Compound	Symmetry	Method	Result
LiMnH$_{4}$P$_{4}$O$_{14}$	#2	r²SCAN+U+rVV10	average volume per atom 10 Å³/atom
RbNaFe$_{2}$Cl$_{6}$	#15	r²SCAN+U+rVV10	energy above the convex hull 55 meV atom⁻¹; mass per unit volume 2.68 g/cm^3
Ba$_{3}$CrU$_{2}$O$_{9}$	#8	r²SCAN+U	calculated band-gap energy 1.1 eV
RhRuO4	P21/c	DFT (r2SCAN)	E$_{f}$ -1.1 eV atom⁻¹
CaCu$_{4}$Au	#216	DFT (r2SCAN)	real part of the dielectric constant at a wavelength of 633 nm -6.8; absorptive part ε$_{2}$ of the complex permittivity for 633 nm light 15
Li$_{2}$SrAsH	#63	DFT (r2SCAN)	average volume per atom 17 Å³/atom
NaUSiO$_{5}$	#15	r²SCAN+U	maximum sphere-projected spin moment 0.89 Bohr magnetons; avg. spin splitting (VBM − 1 eV to VBM) 0.001 eV; average spin splitting in the lowest 1 eV of unoccupied states 0.022 eV; E(best non-AM order) − E(best AM order) -0.1 meV per magnetic atom
NiCo$_{2}$O$_{4}$	#74	r²SCAN+U	average volume per atom 9 Å³/atom
TlAs3O8	P-3	DFT (r2SCAN)	E$_{f}$ -1.2 eV atom⁻¹
K$_{3}$YAs$_{2}$S$_{8}$	#15	r²SCAN+rVV10	3p-projected electron count per S site in the occupied bands 4.7; barycentre of the filled part of the S 3p band referenced to the valence band edge E$_{v}$ -1.94 eV
ZnAl5	P4/mmm	DFT (r2SCAN)	real part of the dielectric constant at a wavelength of 633 nm -46; absorptive part ε$_{2}$ of the complex permittivity for 633 nm light 47
SrCu2AgSb2	P-3m1	DFT (r2SCAN)	Sb quadrupolar coupling constant C$_{Q}$ (absolute value) 84.4 MHz; highest NQR transition frequency for Sb 25.3 MHz